First-principles data

MgO, Al_Mg defect, q = +1, defect density 1×10²⁰ cm⁻³, without phonon-carrier scattering by PBEsol (partly with r2SCAN force constants) + T-matrix and Boltzmann transport (remark: the same calculation in r2SCAN missed its lab check on dopants that give free carriers) -> lattice thermal conductivity at 300 K with defect scattering from the mass difference only 54.1 W/m-K
wurtzite GaN [P63mc], Si on Ga's site, charge +1, no free-carrier scattering, averaged over directions by PBEsol (partly with r2SCAN force constants) + T-matrix and Boltzmann transport (remark: the same calculation in r2SCAN missed its lab check on dopants that give free carriers; the defect's scattering is probably a little low) -> κL at 300 K with 1 × 10¹⁷ defects/cm³ 224 W/m-K, κph (T = 300 K, n_def = 1 × 10¹⁸ cm⁻³) 222 W/m-K, κph (T = 300 K, n_def = 1 × 10¹⁹ cm⁻³) 208 W/m-K, lattice contribution to the thermal conductivity at 300 K with 1 × 10²⁰ defects per cm³ 154 W/m-K, lattice thermal conductivity κL (300 K, 1e21 defects/cm³) 76.6 W/m-K
ZnO, F_i defect, q = -1, w/o free-carrier scattering, directional avg. by HSE06 (partly with r2SCAN force constants) + T-matrix and Boltzmann transport (remark: the same calculation in r2SCAN missed its lab check on dopants that give free carriers; the defect's scattering is probably a little low) -> κL at 300 K with 1 × 10¹⁷ defects/cm³ 54.1 W/m-K, κph (T = 300 K, n_def = 1 × 10¹⁸ cm⁻³) 54.0 W/m-K, κph (T = 300 K, n_def = 1 × 10¹⁹ cm⁻³) 52.5 W/m-K, lattice contribution to the thermal conductivity at 300 K with 1 × 10²⁰ defects per cm³ 42.4 W/m-K, lattice thermal conductivity κL (300 K, 1e21 defects/cm³) 19.7 W/m-K
zinc-blende BP, C_i defect, q = +1, 1 unpaired spin, defect density 1e20 cm⁻³, without phonon-carrier scattering by PBEsol (partly with r2SCAN force constants) + T-matrix and Boltzmann transport (remark: the same calculation in r2SCAN missed its lab check on dopants that give free carriers; leaves out scattering by the defect's spin or reorientation; from a small supercell, whose images affect the defect strongly) -> lattice contribution to thermal conductivity at 300 K including boundary scattering with Lb = 20 nm 26.0 W/m-K, lattice contribution to thermal conductivity at 300 K including boundary scattering with Lb = 100 nm 56.1 W/m-K, lattice contribution to thermal conductivity at 300 K including boundary scattering with Lb = 1000 nm 95.9 W/m-K
wurtzite BeO, Si_Be defect, charge state +2, free-carrier scattering neglected, defect concentration 1 × 10²⁰ cm⁻³, directionally averaged by r2SCAN + T-matrix and Boltzmann transport (remark: this method missed its lab check on dopants that give free carriers) -> lattice thermal conductivity at 300 K with defect scattering from the mass difference only 229 W/m-K
3C-SiC [F-43m], Be on C's site, neutral, 2 unpaired electrons, 1e20 defects/cm³ by r2SCAN + T-matrix and Boltzmann transport (remark: this method missed its lab check; leaves out scattering by the defect's spin or reorientation; may not be converged in the phonon mesh) -> lattice contribution to thermal conductivity at 300 K including boundary scattering with Lb = 20 nm 26.7 W/m-K, lattice contribution to thermal conductivity at 300 K including boundary scattering with Lb = 100 nm 51.6 W/m-K, lattice contribution to thermal conductivity at 300 K including boundary scattering with Lb = 1000 nm 77.9 W/m-K
rutile SnO2 [P42/mnm], Hf on Sn's site, neutral, 1e20 defects/cm³ by PBEsol (partly with r2SCAN force constants) + T-matrix and Boltzmann transport (remark: the same calculation in r2SCAN missed its lab check) -> lattice thermal conductivity perpendicular to the c axis at 300 K 27.6 W/m-K, lattice thermal conductivity along the c axis at 300 K 40.0 W/m-K
cubic BAs [F-43m], V_B, q = -3, defect density 1×10²⁰ cm⁻³, without phonon-carrier scattering by HSE06 (partly with r2SCAN force constants) + T-matrix and Boltzmann transport (remark: the same calculation in r2SCAN missed its lab check on dopants that give free carriers; from a small supercell, whose images affect the defect strongly; a lower structure may have been missed; this charge state may not be the stable one) -> lattice contribution to thermal conductivity at 300 K including boundary scattering with Lb = 20 nm 16.4 W/m-K, lattice contribution to thermal conductivity at 300 K including boundary scattering with Lb = 100 nm 36.2 W/m-K, lattice contribution to thermal conductivity at 300 K including boundary scattering with Lb = 1000 nm 62.5 W/m-K
InP, Cu_i defect, q = +1, defect density 1×10²⁰ cm⁻³, without phonon-carrier scattering by PBEsol (partly with r2SCAN force constants) + T-matrix and Boltzmann transport (remark: the same calculation in r2SCAN missed its lab check on dopants that give free carriers; the defect's scattering is probably a little low; rough, as an atom is too loosely held to be harmonic) -> lattice thermal conductivity κL at 300 K with the defect modeled as a massless force-constant perturbation 22.4 W/m-K
Ge, S_Ge defect, with 1 × 10²⁰ cm⁻³ of charge-neutral defects by r2SCAN + T-matrix and Boltzmann transport (remark: this method missed its lab check; rough, as its electronic state depends on the k-points; sensitive to a small gap between the defect's levels) -> lattice contribution to thermal conductivity at 300 K including boundary scattering with Lb = 20 nm 6.77 W/m-K, lattice contribution to thermal conductivity at 300 K including boundary scattering with Lb = 100 nm 12.3 W/m-K, lattice contribution to thermal conductivity at 300 K including boundary scattering with Lb = 1000 nm 18.9 W/m-K
GaSb, Si_Ga defect, defect charge +1, carrier-phonon scattering not included by PBEsol (partly with r2SCAN force constants) + T-matrix and Boltzmann transport (remark: the same calculation in r2SCAN missed its lab check on dopants that give free carriers; the defect's scattering is probably a little low; the host's gap nearly or wholly closes in this functional) -> κL at 300 K with 1 × 10¹⁷ defects/cm³ 29.9 W/m-K, κph (T = 300 K, n_def = 1 × 10¹⁸ cm⁻³) 29.9 W/m-K, κph (T = 300 K, n_def = 1 × 10¹⁹ cm⁻³) 29.3 W/m-K, lattice contribution to the thermal conductivity at 300 K with 1 × 10²⁰ defects per cm³ 25.2 W/m-K, lattice thermal conductivity κL (300 K, 1e21 defects/cm³) 15.3 W/m-K
InAs, Mg_In defect, q = -1, defect density 1×10²⁰ cm⁻³, without phonon-carrier scattering by PBEsol (partly with r2SCAN force constants) + T-matrix and Boltzmann transport (remark: the same calculation in r2SCAN missed its lab check on dopants that give free carriers; the change in the bonds probably reaches beyond the atoms calculated; the host's gap nearly or wholly closes in this functional) -> lattice thermal conductivity at 300 K with defect scattering from the mass difference only 16.7 W/m-K
monoclinic ZrO2 [P21/c], As on Zr's site, charge -1, no free-carrier scattering, 1e20 defects/cm³, averaged over directions by r2SCAN + T-matrix and Boltzmann transport (remark: this method missed its lab check on dopants that give free carriers; the defect's scattering is probably a little low; the host's anharmonic force constants fit less well than usual) -> lattice contribution to thermal conductivity at 300 K including boundary scattering with Lb = 20 nm 4.77 W/m-K, lattice contribution to thermal conductivity at 300 K including boundary scattering with Lb = 100 nm 6.91 W/m-K, lattice contribution to thermal conductivity at 300 K including boundary scattering with Lb = 1000 nm 9.00 W/m-K
zinc-blende Ge0.5Si0.5 [F-43m], Cu_Ge defect, ordered host, defect in charge state -1, excluding free-carrier scattering by r2SCAN + T-matrix and Boltzmann transport (remark: this method missed its lab check on dopants that give free carriers; rough, as its electronic state depends on the k-points; the real, disordered material conducts heat much less well; sensitive to a small gap between the defect's levels) -> κL at 300 K with 1 × 10¹⁷ defects/cm³ 125 W/m-K, κph (T = 300 K, n_def = 1 × 10¹⁸ cm⁻³) 108 W/m-K, κph (T = 300 K, n_def = 1 × 10¹⁹ cm⁻³) 70.8 W/m-K, lattice contribution to the thermal conductivity at 300 K with 1 × 10²⁰ defects per cm³ 29.5 W/m-K
monoclinic HfO2, V_O, three-coordinate oxygen site, charge state 0, defect density 1 × 10^20 cm^-3, orientationally averaged by HSE06 (partly with r2SCAN force constants) + T-matrix and Boltzmann transport (remark: the same calculation in r2SCAN missed its lab check; the host's anharmonic force constants fit less well than usual; a lower structure may have been missed; this charge state may not be the stable one) -> lattice contribution to thermal conductivity at 300 K including boundary scattering with Lb = 20 nm 4.97 W/m-K, lattice contribution to thermal conductivity at 300 K including boundary scattering with Lb = 100 nm 7.48 W/m-K, lattice contribution to thermal conductivity at 300 K including boundary scattering with Lb = 1000 nm 10.3 W/m-K
AlN, P_Al defect, charge state -2, off-center P, free-carrier scattering neglected, defect concentration 1×10²⁰ cm⁻³ by r2SCAN + T-matrix and Boltzmann transport (remark: this method missed its lab check on dopants that give free carriers; the defect's scattering is probably a little low) -> lattice thermal conductivity perpendicular to the c axis at 300 K 94.4 W/m-K, lattice thermal conductivity along the c axis at 300 K 102 W/m-K
α-Al2O3 [R-3c], Sn_Al defect, q = -1, w/o free-carrier scattering, directional avg. by HSE06 (partly with r2SCAN force constants) + T-matrix and Boltzmann transport (remark: the same calculation in r2SCAN missed its lab check on dopants that give free carriers; the defect's scattering is probably a little low; may not be converged in the phonon mesh) -> κL at 300 K with 1 × 10¹⁷ defects/cm³ 37.3 W/m-K, κph (T = 300 K, n_def = 1 × 10¹⁸ cm⁻³) 37.0 W/m-K, κph (T = 300 K, n_def = 1 × 10¹⁹ cm⁻³) 34.7 W/m-K, lattice contribution to the thermal conductivity at 300 K with 1 × 10²⁰ defects per cm³ 25.3 W/m-K, lattice thermal conductivity κL (300 K, 1e21 defects/cm³) 11.4 W/m-K
zinc-blende GaP [F-43m], Ti on Ga's site, charge +1, no free-carrier scattering by r2SCAN + T-matrix and Boltzmann transport (remark: this method missed its lab check on dopants that give free carriers; the defect's scattering is probably a little low) -> κL at 300 K with 1 × 10¹⁷ defects/cm³ 104 W/m-K, κph (T = 300 K, n_def = 1 × 10¹⁸ cm⁻³) 102 W/m-K, κph (T = 300 K, n_def = 1 × 10¹⁹ cm⁻³) 89.2 W/m-K, lattice contribution to the thermal conductivity at 300 K with 1 × 10²⁰ defects per cm³ 49.9 W/m-K, lattice thermal conductivity κL (300 K, 1e21 defects/cm³) 19.8 W/m-K
AlAs, F_As defect, neutral, off-site F, vacancy–interstitial-like, defect concentration 1×10²⁰ cm⁻³ by HSE06 (partly with r2SCAN force constants) + T-matrix and Boltzmann transport (remark: the same calculation in r2SCAN missed its lab check) -> lattice contribution to thermal conductivity at 300 K including boundary scattering with Lb = 20 nm 6.26 W/m-K, lattice contribution to thermal conductivity at 300 K including boundary scattering with Lb = 100 nm 11.7 W/m-K, lattice contribution to thermal conductivity at 300 K including boundary scattering with Lb = 1000 nm 19.6 W/m-K
beta-Si3N4, Sn_Si defect, neutral defect, directionally averaged by PBEsol (partly with r2SCAN force constants) + T-matrix and Boltzmann transport (remark: the same calculation in r2SCAN missed its lab check; may not be converged in the phonon mesh; this method makes the pure crystal's conductivity far too high) -> κL at 300 K with 1 × 10¹⁷ defects/cm³ 162 W/m-K, κph (T = 300 K, n_def = 1 × 10¹⁸ cm⁻³) 156 W/m-K, κph (T = 300 K, n_def = 1 × 10¹⁹ cm⁻³) 122 W/m-K, lattice contribution to the thermal conductivity at 300 K with 1 × 10²⁰ defects per cm³ 58.0 W/m-K
ZnInGaO4 [R3m], Mg_Zn defect, ordered supercell, charge state 0, isotropic average by HSE06 (partly with r2SCAN force constants) + T-matrix and Boltzmann transport (remark: the same calculation in r2SCAN missed its lab check; the real, disordered material conducts heat much less well) -> κL at 300 K with 1 × 10¹⁷ defects/cm³ 25.4 W/m-K, κph (T = 300 K, n_def = 1 × 10¹⁸ cm⁻³) 25.4 W/m-K, κph (T = 300 K, n_def = 1 × 10¹⁹ cm⁻³) 25.2 W/m-K, lattice contribution to the thermal conductivity at 300 K with 1 × 10²⁰ defects per cm³ 24.0 W/m-K, lattice thermal conductivity κL (300 K, 1e21 defects/cm³) 19.0 W/m-K
GaAs, Si_As defect, q = -1, defect density 1×10²⁰ cm⁻³, without phonon-carrier scattering by PBEsol (partly with r2SCAN force constants) + T-matrix and Boltzmann transport (remark: the same calculation in r2SCAN missed its lab check on dopants that give free carriers; the defect's scattering is probably a little low) -> lattice contribution to thermal conductivity at 300 K including boundary scattering with Lb = 20 nm 5.69 W/m-K, lattice contribution to thermal conductivity at 300 K including boundary scattering with Lb = 100 nm 12.0 W/m-K, lattice contribution to thermal conductivity at 300 K including boundary scattering with Lb = 1000 nm 22.2 W/m-K
c-BN, Cr_B defect, defect charge +1, spin moment 2 μB, phonon-electron scattering not included by HSE06 (partly with r2SCAN force constants) + T-matrix and Boltzmann transport (remark: the same calculation in r2SCAN missed its lab check on dopants that give free carriers; the defect's scattering is probably a little low; leaves out scattering by the defect's spin or reorientation; from a small supercell, whose images affect the defect strongly) -> κL at 300 K with 1 × 10¹⁷ defects/cm³ 900 W/m-K, κph (T = 300 K, n_def = 1 × 10¹⁸ cm⁻³) 868 W/m-K, κph (T = 300 K, n_def = 1 × 10¹⁹ cm⁻³) 717 W/m-K, lattice contribution to the thermal conductivity at 300 K with 1 × 10²⁰ defects per cm³ 384 W/m-K, lattice thermal conductivity κL (300 K, 1e21 defects/cm³) 125 W/m-K
beta-Ga2O3 [C2/m], As on O's site, threefold (two tetrahedral Ga neighbors) O site, charge -1, As relaxed off the site, no free-carrier scattering, 1e20 defects/cm³, averaged over directions by r2SCAN + T-matrix and Boltzmann transport (remark: this method missed its lab check on dopants that give free carriers; the defect's scattering is probably a little low) -> lattice contribution to thermal conductivity at 300 K including boundary scattering with Lb = 20 nm 4.90 W/m-K, lattice contribution to thermal conductivity at 300 K including boundary scattering with Lb = 100 nm 7.41 W/m-K, lattice contribution to thermal conductivity at 300 K including boundary scattering with Lb = 1000 nm 11.0 W/m-K
rutile GeO2 [P42/mnm], Ga_Ge defect, q = -1, w/o free-carrier scattering, directional avg. by r2SCAN + T-matrix and Boltzmann transport (remark: this method missed its lab check on dopants that give free carriers; the defect's scattering is probably a little low) -> κL at 300 K with 1 × 10¹⁷ defects/cm³ 53.5 W/m-K, κph (T = 300 K, n_def = 1 × 10¹⁸ cm⁻³) 53.5 W/m-K, κph (T = 300 K, n_def = 1 × 10¹⁹ cm⁻³) 53.3 W/m-K, lattice contribution to the thermal conductivity at 300 K with 1 × 10²⁰ defects per cm³ 51.5 W/m-K, lattice thermal conductivity κL (300 K, 1e21 defects/cm³) 41.6 W/m-K
bixbyite In2O3 [Ia-3], B_i defect, defect charge +3, carrier-phonon scattering not included by HSE06 (partly with r2SCAN force constants) + T-matrix and Boltzmann transport (remark: the same calculation in r2SCAN missed its lab check on dopants that give free carriers; the defect's scattering is probably a little low; rough, as it's largely extrapolated to long waves) -> lattice thermal conductivity κL (300 K, 1e21 defects/cm³) 4.99 W/m-K